moissanite-6H (SiC), F-for-C substitution (site 1 of 3), 1 of 24 replaced | PBE0 (remark: doubtful: the cell, or its vacuum, may be too small for this result) | calculated widest gap in the density of states around E_F 1.918 eV; vs measured: undoped SiC (6H, P63mc): band gap 2.86 eV (298 K, indirect)